First-principles data

Calculations on 1L-GeS in the SnS-type phase (under +4% uniaxial strain along the armchair direction, zigzag lattice constant fixed, relaxed from a polar initial structure) with r2SCAN+rVV10 (remark: not checked against measurements) yield a shortest germanium–sulfur distance for 5-coordinate germanium of 2.41 Å and a longest Ge–S bond length (5-fold coordinated Ge) of 3.64 Å.